compound	system	theory	remark	isotropic component of the germanium-73 hyperfine tensor [MHz]	anisotropic ⁷³Ge hyperfine coupling constant b (A∥ = a + 2b) [MHz]
germanium (Ge)	fluorine-vacancy pair (F_{i}–V_{Ge}), at the measured lattice, charge -1, spin 1, about Cs symmetry, nucleus: Ge with 4 Ge at 2.45 to 2.47 Å, 4.17 Å from the atom with the most spin, mean of 2 alike	r2SCAN on HSE06 geometries	the ground state is unsure; probably depends on the cell's size; the isotropic part lacks core polarization	-8.30	-0.97